Computed values

wurtzite aluminum antimonide, -2.25% biaxial strain in the (0001) plane, other dimensions held by mBJ -> calculated minimum vertical band gap 1.802 eV [expt.: unstrained AlSb (phase not stated): smallest direct gap = 2.3 eV (298 K, at zone centre)]
orthorhombic ordered Ga0.8Al0.2Sb in #44, +2.25% shear strain between [001] and [010] by DFT (PBEsol) -> energy difference ΔE with respect to the unstrained lattice 1.760 meV/atom, shear stress 0.874 GPa
tetragonal ordered MgS0.6Te0.4 in #119 by LAK -> conduction-band effective mass 0.31 m_0
rhombohedral AgRbF2 in #166 by DFT (r2SCAN) (remark: without LO-TO splitting) -> highest Γ-point phonon frequency 477 cm-1
cubic ordered Mg0.75Hg0.25Te in #215, at 8 GPa by DFT (r2SCAN) (remark: without LO-TO splitting) -> highest Γ-point phonon frequency 323 cm-1
cubic lanthanum niobate (LaNbO4) in #216 by hybrid DFT (HSE06) -> ΔH_f -3.13 eV atom⁻¹
tetragonal CuPd2Nb in #123 by hybrid DFT (HSE06) -> lowest q = 0 optical phonon frequency ν_opt (minus sign if imaginary) 106.2 cm-1
tetragonal ScSrSb in #139 by MACE-MPA-0 (machine-learned potential) -> mean atomic volume 30.2 Å3/atom
Zr3S3SeTe2 in Cm, +3% biaxial strain in the (001) plane, other dimensions held by rVV10 -> energy difference ΔE with respect to the unstrained lattice 19.80 meV/atom, mean in-plane normal stress in the tension-positive convention 3.723 GPa
monoclinic Hf2Sc2O7 in #12 by SCAN (remark: doubtful: it includes the strain energy of another functional's geometry) -> ΔH_f -3.77 eV atom⁻¹
tetragonal Ir2ZrCa in #123 by DFT-LDA (remark: doubtful) -> DOS near E_F (about ±0.2 eV) 0.397 states/eV per atom, average electron speed at the Fermi level 5.043 10⁵ m/s
GeSi7C8 in F-43m by DFT (PBEsol) -> conduction-band effective mass 0.31 m_0
rhombohedral FeInB2O6 in #148, -1% uniaxial strain along [11-20] by hybrid DFT (HSE06) (remark: not the ground state) -> lowest q = 0 optical phonon frequency ν_opt (minus sign if imaginary) 179.4 cm-1
Zn2AlBiO6 in R3, -3% biaxial strain in the (11-20) plane by DFT (r2SCAN) (remark: doubtful: the result may have an error that comes from the set-up or the analysis) -> largest Zn–ligand distance in the first coordination shell 2.286 Å
hexagonal SnCuSr in #194 by HSE03 -> calculated band gap 0.00 eV
TiPdGe in F-43m, +1.5% biaxial strain in the (110) plane by DFT (r2SCAN) (remark: without LO-TO splitting) -> highest Γ-point phonon frequency 244 cm-1